Relaxed structures from a DFT study of F on O's site in ZrSiO4 (I41/amd)

They can include metastable forms and reference structures, such as a clean host or a free molecule. Learned potentials proposed many of the starting structures, and made any amorphous part.

A periodic cell (FO119Si30Zr30, charge -1, net moment 2 μB), relaxed in HSE06:
180
Lattice="-9.9342 3.3114 -8.982 3.3114 9.9342 8.982 9.9342 -3.3114 -8.982" pbc="T T T"
O -0.019 0.451 -16.802
Si -0.006 1.658 -15.719
O -1.217 1.665 -14.637
O 1.21 1.654 -14.644
Zr -3.317 1.681 -14.225
O 3.311 -0.437 -13.801
O -0.001 3.752 -13.14
Zr 0.001 1.652 -12.728
O -4.523 1.649 -12.299
O -2.097 1.656 -12.301
O 2.093 1.655 -12.302
O 2.088 4.961 -11.639
Zr 6.623 -1.646 -11.236
Si -3.309 1.664 -11.22
Si 3.31 1.66 -11.227
Zr -0.003 4.965 -11.217
O 0.002 0.441 -10.813
O -6.62 2.87 -10.809
O -0.003 2.874 -10.797
O 3.316 0.443 -10.153
O 3.33 7.053 -10.162
O -3.305 2.88 -10.147
O 3.302 2.873 -10.149
Si 0 1.65 -9.731
Si 6.623 1.666 -9.733
Zr -3.309 4.977 -9.719
Zr 3.301 4.97 -9.717
O 5.413 -1.625 -9.318
O 7.841 -1.619 -9.322
O -5.407 4.965 -9.31
O -1.214 4.996 -9.289
O 1.204 4.993 -9.288
O 5.404 4.967 -9.309
O -1.214 1.637 -8.655
O 1.217 1.64 -8.657
O 5.407 1.672 -8.658
O 1.226 8.259 -8.71
Si 6.629 -1.591 -8.247
Zr -3.313 1.662 -8.229
Zr 3.315 1.655 -8.237
Si -6.621 4.967 -8.233
Si -0.005 4.993 -8.197
Zr 3.309 8.278 -8.239
O 3.312 -0.434 -7.812
O -3.316 3.747 -7.808
O 3.308 3.741 -7.809
O -3.312 6.171 -7.816
O 3.303 6.164 -7.817
O 6.626 -0.386 -7.165
O -0.008 3.725 -7.171
O -6.619 3.755 -7.156
O 6.617 3.762 -7.153
O -6.626 6.18 -7.155
O 6.624 6.187 -7.155
O -0.005 6.164 -7.064
Zr -0.002 8.368 -6.896
Zr 0.005 1.62 -6.749
Zr 6.625 1.68 -6.731
Si -3.317 4.965 -6.733
Si 3.308 4.959 -6.734
O -2.092 1.649 -6.319
O 2.099 1.645 -6.315
O -4.524 1.658 -6.317
O 4.53 1.66 -6.315
O 8.719 1.661 -6.314
O -4.529 8.28 -6.306
O -2.082 8.267 -6.32
O 2.082 8.256 -6.321
O 4.526 8.275 -6.309
O -4.533 4.973 -5.656
O -2.108 4.955 -5.65
O 4.525 4.97 -5.66
O 8.718 4.963 -5.658
O 2.101 4.94 -5.65
Si -3.308 1.654 -5.244
Si 3.315 1.652 -5.24
Si 9.936 1.653 -5.239
Zr -0.001 4.83 -5.248
Zr -6.626 4.965 -5.24
Zr 6.617 4.976 -5.238
Si -3.298 8.282 -5.247
Si 3.297 8.275 -5.249
O 0.002 0.399 -4.817
O 6.629 0.449 -4.812
O -0.001 2.806 -4.83
O 6.623 2.878 -4.81
O -6.634 7.056 -4.816
O 6.624 7.066 -4.82
O 0.019 9.477 -4.836
F -0.014 7.024 -4.533
O 3.316 0.436 -4.164
O -3.307 2.867 -4.162
O 3.316 2.863 -4.16
O 9.936 2.869 -4.165
O -3.284 7.073 -4.161
O 3.283 7.066 -4.161
O -3.302 9.499 -4.168
O 3.305 9.494 -4.171
Zr 9.935 4.965 -3.753
Si 0.003 1.605 -3.737
Si 6.626 1.662 -3.735
Zr -3.312 4.969 -3.745
Zr 3.309 4.963 -3.744
Si -6.633 8.268 -3.738
Si 6.624 8.281 -3.745
Si -0.002 8.414 -3.659
O -1.216 4.947 -3.323
O 1.217 4.946 -3.323
O -5.409 4.975 -3.321
O 5.405 4.978 -3.328
O 7.838 4.971 -3.323
O -1.214 1.637 -2.668
O 1.22 1.638 -2.669
O 5.409 1.652 -2.663
O 7.842 1.659 -2.658
O -5.412 8.269 -2.67
O 5.408 8.281 -2.671
O 7.839 8.279 -2.671
O -1.229 8.343 -2.638
O 1.224 8.329 -2.639
Zr 3.316 1.653 -2.245
Si 0 4.966 -2.247
Si 6.619 4.972 -2.25
Zr -3.333 8.284 -2.242
Zr 3.327 8.276 -2.244
O 9.93 3.75 -1.855
O 3.311 3.746 -1.826
O -3.316 3.761 -1.828
O -3.306 6.19 -1.827
O 3.307 6.176 -1.824
O 9.932 6.189 -1.843
O -3.32 10.377 -1.824
O 6.603 3.749 -1.185
O 0.002 3.755 -1.167
O -0.001 6.195 -1.184
O 6.617 6.191 -1.179
O 0.004 10.381 -1.16
Si 9.93 4.964 -0.786
Zr 0.002 1.652 -0.744
Si 3.306 4.961 -0.748
Zr -0.001 8.283 -0.712
Zr 6.628 8.28 -0.749
Si -3.311 11.591 -0.746
O 2.099 1.658 -0.328
O -2.101 8.281 -0.321
O 2.099 8.268 -0.32
O 4.53 8.275 -0.33
O 8.699 4.947 0.271
O -2.094 4.982 0.323
O 2.088 4.964 0.325
O 4.515 4.96 0.332
O -4.519 11.593 0.333
O -2.091 11.59 0.324
Zr 0 4.962 0.748
Zr 6.619 4.969 0.74
Si 3.317 8.263 0.747
Si -3.317 8.286 0.751
O 0 2.876 1.172
O -0.002 7.062 1.171
O 6.639 7.074 1.162
O -0.003 9.489 1.175
O 3.315 7.051 1.825
O 9.946 7.147 1.825
O 3.318 9.476 1.824
Zr 3.316 4.958 2.246
Si 6.626 8.282 2.242
Zr -3.319 11.593 2.244
Si -0.002 8.274 2.251
O 1.214 4.963 2.665
O 1.215 8.271 3.321
O 5.411 8.269 3.319
O 7.839 8.293 3.322
Zr 3.315 8.255 3.741
O 3.302 6.172 4.169
O 0.003 10.372 4.81
Zr 6.621 8.277 5.239
O 2.097 8.268 5.661
O 4.531 8.27 5.655
Si 3.317 8.272 6.734
O 3.32 9.495 7.801
